DFT results

Hf4ZnC2Bi2 [No. 160] / r2SCAN / cell volume per atom: 19.7 A^3/atom
K2Ca3Co8Ge8 [I4/mmm], (001) surface / r2SCAN+rVV10 / work function Φ: 2.39 eV